AgInNi4 (space group F-43m, no. 216) by HSE (remark: not the ground state; doubtful) → D(E) averaged from about 0.4 eV below to about 0.4 eV above EF 0.627 states/eV per atom
S3SeTaW (space group Pm, no. 6) by SOGGA → D(E) averaged from about 0.4 eV below to about 0.4 eV above EF 0.459 states/eV per atom